Task: estimate the r2SCAN ΔSCF on r2SCAN+rVV10 geometries result for a C atom (bonded to 2 H, C and Al; C-C 1.53 Å, C-Al 1.98 Å) of intact adsorbed AlEt3 on silylated SiO2 (α-cristobalite, (101) face) with 2.4 –OSi(CH₃)₃ and 2.4 residual OH per nm² (surface concentration Γ = 0.61 nm⁻²) (remark: not checked against measurements; one of several forms of this termination).
Answer: C 1s chemical shift referenced to C attached to 2 H, C and Al in triethylaluminum (TEA) vapor -1.48 eV, initial-state part of the C 1s shift (relative to C bonded to 2 H, C and Al in gaseous AlEt3) -0.56 eV and final-state (screening) part of the C 1s shift (relative to C bonded to 2 H, C and Al in gaseous AlEt3) -0.92 eV

Task: estimate the r²SCAN result for near-interface Al_In plus H in an a-HfO2/a-In3GaZn2O8 stack (3.3 Å into the a-In3GaZn2O8 from interface 1) (remark: one site in one model; not checked against measurements).
Answer: energy released on binding a free H atom, with the defect in charge state +1 both before and after 4.65 eV, E_b(H) at E_F = E_V of a-In3GaZn2O8 (vs. free H atom, E_b > 0 means bound) 4.04 eV, energy released on binding a free H atom, with the Fermi level at mid-gap of amorphous In3GaZn2O8 3.45 eV and energy gain on capture of a free H atom (positive if bound), Fermi level at the a-In3GaZn2O8 conduction band minimum 2.86 eV

Task: estimate the LDA result for polar o-HfO2 with 6.25% of the cations replaced by Dy and 1.56% of the O sites left vacant as compensation (σ = 0, Hf30Dy2O63 SQS (one configuration), monodomain, direction 1 = longest axis, direction 3 = +P defined from the fluorite structure) (remark: not checked against measurements).
Answer: e33 -1.42 C m⁻², e31 -1.04 C m⁻², e32 -1.33 C m⁻², e15 -0.11 C m⁻² and e24 0.68 C m⁻²

Q: What does r²SCAN give for an O atom (bonded to 2 In and 1 Ga; 2.51 Å from the defect) at an O vacancy (charge 0; the missing O was bonded to 1 In, 2 Ga and 1 Zn; nearest metals In at 1.7 Å, Ga at 2.0 Å, Zn at 2.1 Å, Ga at 2.2 Å and In at 3.7 Å) in amorphous In-Ga-Zn-O (In:Ga:Zn = 3:1:2) (remark: not checked against measurements; a learned potential made the glass; it may ionize in a larger cell; with the core hole its sign may differ)?
A: The initial-state O 1s binding energy relative to the average for oxygen in the defect-free film is 0.07 eV and the change in the atom's initial-state O 1s binding energy on introducing the defect is 0.40 eV.

Q: What does scalar-relativistic MP2 give for a free pair of neutral helium and nickel atoms (most stable electronic state found, E = 0 for the dissociated atoms) (remark: not checked against measurements)?
A: The potential energy of interaction with the atoms 1.4 Å apart is 1.224 eV, the potential energy of interaction with the atoms 1.5 Å apart is 0.848 eV, the potential energy of interaction with the atoms 1.6 Å apart is 0.625 eV, the potential energy of interaction with the atoms 2.4 Å apart is 0.126 eV, the potential energy of interaction with the atoms 2.6 Å apart is 0.078 eV and the potential energy of interaction with the atoms 2.8 Å apart is 0.045 eV.

Q: What does r2SCAN+rVV10 give for the removal of one surface atom as RuBr4(g) on initially bare RuAl(110), after adsorbing 8.0 Br per nm² (1.00 nm² cell) (remark: not checked against measurements; an upper bound; r2SCAN+rVV10's magnetism here may be an artefact)?
A: The E_removal (easiest site found, any ligands from the surface) is 8.19 eV.

Q: What does DD-RSH-CAM give for interstitial F in FeSi-type RuSi in P213?
A: The d_min(F–Si), q = +1 is 1.68 angstrom and the d_min(F–Si), q = 0 is 1.68 angstrom.

Task: estimate the r²SCAN result for Ga replacing Si next to Sb replacing Si in zinc-blende SiGe (ordered alloy, charge state 0) (remark: such values missed their lab check; one k-point can split like atoms by about 0.3 eV).
Answer: Ge 2p binding energy shift relative to defect-free bulk in the initial-state approximation (single atom 1.5 Å from the defect centre) -0.06 eV, ΔE_B(Ge 2p) relative to the perfect crystal (initial state, mean of 2 atoms 3.1 Å from the defect centre) -0.37 eV, ΔE_B(Ge 2p) relative to the perfect crystal (initial state, mean of 2 atoms 3.3 Å from the defect centre) 0.34 eV, Ge 2p binding energy shift relative to defect-free bulk in the initial-state approximation (single atom 4.2 Å from the defect centre) -0.42 eV, ΔE_B(Si 2p) relative to the perfect crystal (initial state, mean of 2 atoms 4.4 Å from the defect centre) -0.08 eV and Ge 2p binding energy shift relative to defect-free bulk in the initial-state approximation (single atom 4.4 Å from the defect centre) 0.33 eV

Q: What does LAK ΔSCF on r2SCAN geometries give for an In atom (with a share of the trapped electrons; neighbours O at 2.10, 2.16, 2.23 and 2.34 Å; nearest metal In at 2.74 Å; 4.59 Å from the defect) at interstitial H (charge -1; as a hydroxyl; nearest metals Ga at 2.5 Å, In at 2.6 Å, In at 2.7 Å, Ga at 2.8 Å and In at 3.1 Å) in amorphous In-Ga-Zn-O (In:Ga:Zn = 4:1:1) (remark: not checked against measurements; a learned potential made the glass; metals trap two of the electrons, and in HSE06 such forms are almost never as stable as charge +1; includes a lasting rearrangement of the glass; without the cell's charged background, about 0.2 eV higher per unit of positive charge)?
A: The indium 3d core-level binding energy minus its mean value in the film without defects is -0.36 eV.

Task: estimate the PBEsol + Boltzmann transport with a constant relaxation time result for Li2RhAl in F-43m (r2SCAN-relaxed structure) (remark: the same calculation in r2SCAN missed its lab check on Hall coefficients for a constant mean free path; the mean Hall coefficient's sign depends on the scattering that is assumed).
Answer: ordinary R_H (295 K, B → 0) 0.129 ×10⁻¹⁰ m³/C

Task: estimate the r2SCAN + T-matrix and Boltzmann transport result for an Al interstitial defect in diamond-cubic germanium (q = +1, n_def = 1 × 10²⁰ cm⁻³, no scattering by free carriers) (remark: this method missed its lab check on dopants that give free carriers).
Answer: κ_ph at T = 200 K 58.1 W/m·K, κ_ph at T = 400 K 31.1 W/m·K and κ_ph at T = 600 K 21.6 W/m·K

Task: estimate the HISS + one-dimensional multiphonon theory with HSE06 coupling result for Au replacing Si in beta-trisilicon tetranitride (spin-polarized, total moment 0 μB at charge state -1 and 1 μB at charge state -2, not the lowest-energy structure but a metastable one at charge state -1) (remark: a lower electronic state was found; from an extrapolated curve; other routes probably dominate; such values missed their lab check badly, and real capture can be far faster).
Answer: hole capture cross section by direct multiphonon emission at 300 K for the defect in charge state -2 1.6e-21 cm²